Relaxed structures from a DFT study of Sc on Si's site at the C core of the Lomer edge dislocation in SiC (F-43m)

They can include metastable forms and reference structures, such as a clean host or a free molecule. Learned potentials proposed many of the starting structures, and made any amorphous part.

The defect in the dipole's cell (C280ScSi279, charge -1), relaxed in r2SCAN:
560
Lattice="15.3561 -15.482 -1.5404 15.3562 15.482 1.5401 0 0 12.3218" pbc="T T T"
Si 15.336 -13.815 0
C 16.987 -12.72 0
C 13.976 -12.626 0
Si 15.753 -9.389 0
Si 18.83 -9.44 0
Si 12.747 -9.313 0
Si 9.732 -9.212 0
C 20.434 -8.354 0
C 14.286 -8.254 0
C 17.32 -8.299 0
C 8.19 -8.194 0
C 11.275 -8.204 0
Si 6.648 -5.163 0
Si 9.725 -5.163 0
Si 12.734 -5.072 0
Si 15.732 -4.987 0
Si 18.82 -4.948 0
Si 21.962 -4.883 -0.001
Si 25.116 -4.883 0
C 8.186 -4.175 0
C 5.176 -4.058 0
C 11.196 -4.057 0
C 14.163 -3.905 0
C 17.214 -3.86 0
C 20.335 -3.795 -0.001
C 26.744 -3.798 0
C 23.535 -3.702 -0.002
Si 7.035 -1.04 0
Si 9.335 -1.039 0
Si 4.171 -0.678 0
Si 12.195 -0.677 0
Si 1.113 -0.582 0
Si 15.245 -0.582 0
Si 18.343 -0.515 0.001
Si 28.696 -0.501 0.007
Si 21.509 -0.364 -0.007
C 15.057 -14.902 1.538
Si 17.128 -11.627 1.541
Si 14.084 -11.542 1.547
C 18.765 -10.558 1.541
C 15.678 -10.477 1.543
Si 8.188 -7.186 1.54
Si 11.273 -7.188 1.541
Si 14.29 -7.191 1.542
Si 17.327 -7.19 1.541
Si 20.435 -7.204 1.541
Si 23.542 -7.21 1.54
C 6.641 -6.175 1.54
C 9.734 -6.175 1.54
C 12.779 -6.115 1.541
C 15.79 -6.077 1.541
C 18.868 -6.074 1.541
C 21.987 -6.04 1.54
Si 8.185 -3.174 1.54
Si 5.247 -3.017 1.54
Si 11.122 -3.016 1.54
Si 14.038 -2.821 1.54
Si 17.092 -2.759 1.54
Si 20.248 -2.668 1.54
Si 26.812 -2.667 1.54
Si 23.518 -2.544 1.54
C 6.768 -2.048 1.54
C 9.601 -2.048 1.54
C 3.924 -1.759 1.54
C 12.442 -1.757 1.54
C 15.459 -1.67 1.54
C 18.549 -1.613 1.54
C 28.506 -1.608 1.54
C 21.748 -1.481 1.54
C 25.271 -1.498 1.54
Si 6.235 1.434 1.54
Si 10.139 1.435 1.54
Si 3.054 1.599 1.54
Si 13.328 1.598 1.54
Si 16.421 1.663 1.54
Si 19.45 1.758 1.54
Sc 25.026 1.803 1.54
Si 27.706 1.834 1.54
Si 22.303 2.083 1.54
C 8.189 2.408 1.54
C 4.785 2.656 1.54
C 11.595 2.655 1.54
C 14.763 2.757 1.54
C 17.819 2.829 1.54
C 20.72 3.039 1.54
C 26.558 3.202 1.54
C 23.589 3.314 1.54
Si 6.623 5.944 1.54
Si 9.754 5.943 1.541
Si 12.905 6.037 1.541
Si 15.988 6.082 1.541
Si 19.002 6.157 1.54
Si 22.015 6.257 1.54
C 8.188 7.108 1.54
C 11.3 7.125 1.541
C 14.42 7.174 1.541
C 17.459 7.215 1.541
C 20.469 7.268 1.54
Si 18.996 10.408 1.54
Si 12.908 10.531 1.542
Si 15.996 10.494 1.541
C 14.511 11.623 1.542
C 17.564 11.575 1.541
C 12.706 -10.336 1.566
Si 15.304 -13.816 3.079
C 16.967 -12.723 3.08
C 13.913 -12.645 3.079
Si 15.751 -9.388 3.083
Si 18.829 -9.441 3.081
Si 12.749 -9.301 3.091
Si 9.73 -9.204 3.081
C 20.433 -8.354 3.081
C 17.318 -8.3 3.082
C 8.188 -8.189 3.083
C 11.273 -8.198 3.086
C 14.288 -8.248 3.09
Si 6.647 -5.162 3.08
Si 9.724 -5.162 3.08
Si 12.733 -5.071 3.081
Si 15.731 -4.986 3.082
Si 18.819 -4.948 3.081
Si 21.962 -4.883 3.082
Si 25.116 -4.883 3.081
C 8.185 -4.175 3.08
C 5.176 -4.058 3.08
C 11.195 -4.057 3.08
C 14.163 -3.904 3.081
C 17.214 -3.859 3.081
C 20.335 -3.795 3.081
C 26.744 -3.798 3.081
C 23.535 -3.702 3.082
Si 7.035 -1.04 3.08
Si 9.334 -1.039 3.08
Si 4.171 -0.678 3.081
Si 12.195 -0.677 3.08
Si 1.113 -0.582 3.081
Si 15.246 -0.582 3.08
Si 18.343 -0.515 3.079
Si 28.696 -0.501 3.073
Si 21.509 -0.364 3.088
Si 25.445 -0.427 3.139
C 5.894 0.377 3.08
C 10.475 0.377 3.08
C 2.794 0.515 3.08
C 13.572 0.515 3.08
C 16.656 0.576 3.081
C 19.74 0.671 3.079
C 27.293 0.704 3.068
C 22.68 1.043 3.106
Si 8.188 3.576 3.081
Si 4.909 3.762 3.081
Si 11.469 3.76 3.081
Si 14.611 3.849 3.081
Si 17.665 3.916 3.08
Si 20.626 4.093 3.078
Si 26.503 4.131 3.076
Si 23.575 4.257 3.063
C 6.598 4.782 3.081
C 9.779 4.781 3.081
C 12.972 4.919 3.081
C 16.07 4.99 3.081
C 19.062 5.103 3.08
C 22.032 5.259 3.085
C 25.082 5.283 3.088
Si 11.296 8.276 3.081
Si 14.407 8.286 3.08
Si 17.446 8.284 3.08
Si 20.463 8.29 3.079
C 9.741 9.442 3.081
C 12.864 9.402 3.081
C 15.943 9.398 3.08
C 18.955 9.362 3.08
Si 14.62 12.729 3.081
Si 17.683 12.661 3.08
C 16.257 13.812 3.081
C 24.23 0.9 3.311
C 15.064 -14.905 4.62
Si 14.068 -11.56 4.62
Si 17.119 -11.63 4.62
C 18.759 -10.56 4.621
C 15.664 -10.485 4.621
C 12.675 -10.368 4.622
Si 8.186 -7.182 4.621
Si 11.271 -7.182 4.623
Si 14.29 -7.187 4.625
Si 17.326 -7.189 4.622
Si 20.434 -7.205 4.621
Si 23.543 -7.211 4.621
C 6.639 -6.173 4.621
C 9.733 -6.171 4.622
C 12.778 -6.112 4.623
C 15.791 -6.075 4.624
C 18.867 -6.075 4.622
C 21.987 -6.041 4.622
Si 8.185 -3.174 4.62
Si 5.248 -3.017 4.621
Si 11.122 -3.015 4.62
Si 14.04 -2.82 4.621
Si 17.097 -2.757 4.621
Si 20.257 -2.67 4.623
Si 26.837 -2.689 4.634
Si 23.537 -2.552 4.629
C 6.769 -2.047 4.621
C 9.601 -2.047 4.62
C 3.926 -1.759 4.621
C 12.443 -1.757 4.62
C 15.463 -1.669 4.621
C 18.557 -1.612 4.62
C 28.519 -1.608 4.617
C 21.769 -1.492 4.625
Si 6.23 1.434 4.621
Si 10.139 1.435 4.621
Si 3.042 1.598 4.62
Si 13.327 1.598 4.621
Si 16.418 1.662 4.621
Si 19.439 1.757 4.62
Si 27.631 1.769 4.617
Si 22.25 2.078 4.623
Si 24.81 2.055 4.646
C 8.187 2.409 4.621
C 4.778 2.655 4.621
C 11.594 2.654 4.621
C 14.761 2.756 4.621
C 17.813 2.829 4.621
C 20.697 3.047 4.625
C 26.369 3.05 4.615
C 23.54 3.315 4.625
Si 6.622 5.944 4.621
Si 9.753 5.943 4.621
Si 12.905 6.037 4.621
Si 15.987 6.082 4.62
Si 18.999 6.159 4.619
Si 22.01 6.267 4.617
C 8.188 7.107 4.621
C 11.299 7.125 4.62
C 14.419 7.174 4.62
C 17.457 7.215 4.62
C 20.465 7.273 4.62
Si 18.995 10.409 4.62
Si 12.907 10.531 4.62
Si 15.996 10.494 4.62
C 14.511 11.623 4.619
C 17.564 11.575 4.62
C 25.327 -1.539 4.659
Si 15.308 -13.818 6.161
C 16.966 -12.723 6.161
C 13.915 -12.649 6.161
Si 15.744 -9.394 6.161
Si 18.825 -9.443 6.161
Si 12.733 -9.318 6.161
Si 9.727 -9.208 6.161
C 20.431 -8.356 6.161
C 14.276 -8.26 6.161
C 17.313 -8.303 6.161
C 8.186 -8.191 6.161
C 11.268 -8.202 6.161
Si 6.647 -5.161 6.161
Si 9.724 -5.159 6.161
Si 12.734 -5.067 6.161
Si 15.734 -4.983 6.161
Si 18.821 -4.948 6.162
Si 21.965 -4.886 6.163
Si 25.123 -4.889 6.163
C 8.185 -4.173 6.161
C 5.176 -4.057 6.161
C 11.195 -4.055 6.161
C 14.164 -3.902 6.161
C 17.217 -3.857 6.161
C 20.339 -3.796 6.163
C 26.756 -3.813 6.168
C 23.542 -3.708 6.165
Si 7.035 -1.039 6.161
Si 9.335 -1.039 6.161
Si 4.173 -0.677 6.161
Si 12.197 -0.677 6.161
Si 1.12 -0.582 6.161
Si 15.252 -0.582 6.161
Si 18.36 -0.516 6.161
Si 28.726 -0.513 6.16
Si 21.561 -0.367 6.161
Si 25.535 -0.37 6.172
C 5.894 0.377 6.161
C 10.476 0.377 6.161
C 2.796 0.515 6.161
C 13.576 0.515 6.161
C 16.665 0.576 6.161
C 19.764 0.67 6.16
C 27.325 0.674 6.161
C 22.738 1.061 6.168
C 24.372 1.066 6.203
Si 8.186 3.576 6.161
Si 4.904 3.761 6.161
Si 11.468 3.76 6.161
Si 14.61 3.849 6.161
Si 17.661 3.916 6.161
Si 20.612 4.098 6.161
Si 26.472 4.101 6.155
Si 23.544 4.283 6.157
C 6.595 4.781 6.161
C 9.778 4.781 6.161
C 12.971 4.919 6.161
C 16.068 4.991 6.161
C 19.055 5.107 6.162
C 22.014 5.27 6.162
C 25.071 5.274 6.161
Si 11.296 8.275 6.161
Si 14.407 8.286 6.16
Si 17.445 8.284 6.16
Si 20.46 8.293 6.16
C 9.742 9.44 6.161
C 12.865 9.401 6.16
C 15.943 9.399 6.16
C 18.953 9.363 6.16
Si 14.628 12.728 6.158
Si 17.686 12.66 6.161
C 16.263 13.812 6.161
C 15.064 -14.905 7.702
Si 14.068 -11.56 7.702
Si 17.119 -11.63 7.702
C 18.759 -10.56 7.701
C 15.664 -10.485 7.701
C 12.675 -10.368 7.7
Si 8.187 -7.182 7.701
Si 11.271 -7.182 7.7
Si 14.29 -7.187 7.697
Si 17.326 -7.19 7.7
Si 20.434 -7.207 7.701
Si 23.544 -7.213 7.701
C 6.639 -6.173 7.701
C 9.733 -6.171 7.7
C 12.778 -6.112 7.699
C 15.791 -6.075 7.698
C 18.868 -6.076 7.7
C 21.987 -6.044 7.701
Si 8.186 -3.174 7.702
Si 5.249 -3.017 7.702
Si 11.123 -3.015 7.702
Si 14.041 -2.82 7.702
Si 17.099 -2.757 7.701
Si 20.26 -2.668 7.701
Si 26.833 -2.678 7.701
Si 23.546 -2.546 7.701
C 6.769 -2.047 7.702
C 9.602 -2.047 7.702
C 3.928 -1.758 7.702
C 12.444 -1.757 7.702
C 15.465 -1.669 7.702
C 18.561 -1.612 7.701
C 28.526 -1.614 7.701
C 21.775 -1.488 7.701
C 25.32 -1.498 7.701
Si 6.231 1.435 7.701
Si 10.14 1.435 7.701
Si 3.043 1.598 7.701
Si 13.329 1.597 7.701
Si 16.421 1.661 7.701
Si 19.446 1.756 7.701
Si 27.643 1.762 7.701
Si 22.264 2.083 7.701
Si 24.837 2.088 7.701
C 8.186 2.409 7.701
C 4.777 2.655 7.701
C 11.595 2.654 7.701
C 14.763 2.756 7.701
C 17.818 2.828 7.701
C 20.705 3.046 7.701
C 26.388 3.056 7.701
C 23.546 3.327 7.701
Si 6.62 5.943 7.701
Si 9.753 5.943 7.701
Si 12.905 6.037 7.701
Si 15.986 6.082 7.701
Si 18.996 6.161 7.701
Si 22.004 6.272 7.701
C 8.187 7.106 7.701
C 11.3 7.124 7.701
C 14.419 7.173 7.7
C 17.455 7.217 7.701
C 20.461 7.275 7.701
Si 18.996 10.409 7.701
Si 12.915 10.523 7.704
Si 15.998 10.493 7.701
C 14.515 11.621 7.7
C 17.566 11.575 7.701
Si 15.304 -13.816 9.243
C 16.967 -12.722 9.242
C 13.913 -12.645 9.243
Si 15.751 -9.389 9.239
Si 18.829 -9.441 9.241
Si 12.749 -9.301 9.231
Si 9.73 -9.204 9.242
C 20.433 -8.355 9.241
C 17.318 -8.3 9.24
C 8.188 -8.19 9.239
C 11.273 -8.198 9.236
C 14.288 -8.248 9.233
Si 6.648 -5.162 9.242
Si 9.725 -5.162 9.242
Si 12.734 -5.071 9.241
Si 15.733 -4.986 9.24
Si 18.821 -4.949 9.24
Si 21.965 -4.886 9.239
Si 25.123 -4.889 9.239
C 8.186 -4.175 9.242
C 5.177 -4.058 9.242
C 11.196 -4.057 9.242
C 14.164 -3.904 9.241
C 17.216 -3.859 9.241
C 20.339 -3.796 9.24
C 26.757 -3.813 9.235
C 23.542 -3.708 9.237
Si 7.036 -1.039 9.242
Si 9.336 -1.039 9.242
Si 4.173 -0.677 9.242
Si 12.197 -0.677 9.242
Si 1.12 -0.581 9.242
Si 15.252 -0.582 9.242
Si 18.36 -0.516 9.242
Si 28.726 -0.513 9.242
Si 21.561 -0.367 9.242
Si 25.535 -0.37 9.23
C 5.894 0.377 9.242
C 10.476 0.377 9.242
C 2.796 0.515 9.242
C 13.576 0.515 9.242
C 16.665 0.576 9.242
C 19.764 0.67 9.242
C 27.325 0.674 9.241
C 22.738 1.061 9.235
C 24.372 1.066 9.2
Si 8.187 3.576 9.242
Si 4.905 3.761 9.242
Si 11.468 3.76 9.242
Si 14.61 3.849 9.241
Si 17.661 3.916 9.242
Si 20.612 4.098 9.242
Si 26.472 4.101 9.247
Si 23.544 4.283 9.246
C 6.595 4.781 9.242
C 9.778 4.781 9.242
C 12.972 4.919 9.241
C 16.068 4.991 9.241
C 19.055 5.107 9.241
C 22.014 5.27 9.241
C 25.071 5.274 9.241
Si 11.299 8.272 9.241
Si 14.41 8.282 9.242
Si 17.446 8.284 9.242
Si 20.461 8.293 9.243
C 9.744 9.436 9.242
C 12.871 9.394 9.242
C 15.944 9.399 9.242
C 18.954 9.363 9.242
Si 14.632 12.723 9.242
Si 17.688 12.66 9.242
C 16.265 13.812 9.242
C 25.327 -1.538 10.743
C 15.057 -14.902 10.784
Si 17.128 -11.627 10.781
Si 14.084 -11.542 10.775
C 18.765 -10.558 10.781
C 15.678 -10.478 10.779
C 12.706 -10.336 10.757
Si 8.188 -7.186 10.783
Si 11.273 -7.188 10.781
Si 14.291 -7.191 10.78
Si 17.327 -7.19 10.781
Si 20.435 -7.205 10.781
Si 23.543 -7.211 10.781
C 6.641 -6.175 10.782
C 9.735 -6.175 10.782
C 12.779 -6.115 10.781
C 15.791 -6.077 10.781
C 18.868 -6.075 10.781
C 21.987 -6.041 10.781
Si 8.186 -3.175 10.782
Si 5.248 -3.017 10.782
Si 11.123 -3.016 10.782
Si 14.04 -2.821 10.782
Si 17.096 -2.758 10.781
Si 20.257 -2.67 10.779
Si 26.837 -2.689 10.769
Si 23.537 -2.552 10.773
C 6.769 -2.048 10.782
C 9.602 -2.048 10.782
C 3.927 -1.759 10.782
C 12.443 -1.757 10.782
C 15.463 -1.67 10.782
C 18.557 -1.613 10.782
C 28.52 -1.609 10.785
C 21.769 -1.492 10.778
Si 6.231 1.435 10.782
Si 10.14 1.435 10.782
Si 3.042 1.598 10.782
Si 13.327 1.598 10.782
Si 16.418 1.662 10.782
Si 19.439 1.757 10.783
Si 27.631 1.769 10.785
Si 22.25 2.078 10.78
Si 24.81 2.055 10.757
C 8.187 2.409 10.782
C 4.778 2.656 10.782
C 11.594 2.655 10.782
C 14.762 2.757 10.782
C 17.813 2.829 10.781
C 20.697 3.047 10.778
C 26.369 3.05 10.787
C 23.54 3.315 10.778
Si 6.622 5.944 10.782
Si 9.754 5.943 10.782
Si 12.906 6.037 10.782
Si 15.988 6.082 10.783
Si 19 6.159 10.783
Si 22.01 6.267 10.785
C 8.188 7.106 10.782
C 11.301 7.124 10.782
C 14.421 7.173 10.783
C 17.457 7.216 10.782
C 20.465 7.273 10.782
Si 18.997 10.408 10.783
Si 12.915 10.523 10.779
Si 15.999 10.493 10.783
C 14.515 11.621 10.783
C 17.566 11.575 10.782
C 24.23 0.9 12.092
Si 25.445 -0.427 12.263
C 5.894 0.377 12.322
C 10.475 0.377 12.322
C 2.795 0.515 12.322
C 13.572 0.515 12.322
C 16.656 0.576 12.322
C 19.74 0.671 12.323
C 27.293 0.704 12.334
C 22.68 1.044 12.296
Si 8.188 3.576 12.322
Si 4.909 3.762 12.322
Si 11.469 3.76 12.322
Si 14.611 3.849 12.322
Si 17.665 3.916 12.323
Si 20.626 4.093 12.325
Si 26.503 4.131 12.327
Si 23.575 4.257 12.34
C 6.598 4.782 12.322
C 9.779 4.781 12.322
C 12.972 4.919 12.322
C 16.07 4.99 12.322
C 19.062 5.103 12.322
C 22.032 5.259 12.318
C 25.082 5.283 12.315
Si 11.297 8.275 12.322
Si 14.408 8.285 12.323
Si 17.447 8.283 12.323
Si 20.463 8.29 12.324
C 9.743 9.44 12.322
C 12.866 9.401 12.323
C 15.944 9.398 12.323
C 18.955 9.362 12.323
Si 14.628 12.728 12.325
Si 17.687 12.66 12.322
C 16.263 13.812 12.322
